DFT results

Calculations on a free-standing (01-12) film of 8 cation layers cut from α (corundum, R-3c) Al2O3 (indexed on a 4.8 × 4.8 × 13.0 Å cell, 2×2 cell, bare, doped with 2 Mg for Al and 1 O vacancy per 97 Å² cell, dopants in the middle layers) with r2SCAN+rVV10 (remark: not checked against measurements) yield a mean effective coordination number of Mg of 4.75, a mean bond length of Mg of 1.966 Å, a mean Bader charge of Mg of 1.66 e, a shortest distance from Mg to Mg of 3.72 Å, a shortest distance from Mg to O vacancy of 1.95 Å and a mean change in the bond vectors far from the dopants of 0.02 Å. With r2SCAN+rVV10, we obtain for an isolated slab with 6 metal-atom layers built from bulk P42/nmc Hf$_{0.5}$Zr$_{0.5}$O$_2$ in the (101) orientation (3.6 × 3.6 × 5.2 Å cell for indexing, Hf and Zr alternating by plane, bare, 1 Mg replacing Hf and 1 V_O per 45 Å² cell, dopants in the middle layers of the film) (remark: not checked against measurements; includes the doped film's leaving its phase) a mean effective coordination number of Mg of 5.7, a mean bond length of Mg of 2.132 Å, a mean Bader charge of Mg of 1.71 e, a shortest distance from Mg to O vacancy of 2.37 Å and a mean change in the bond vectors far from the dopants of 0.54 Å.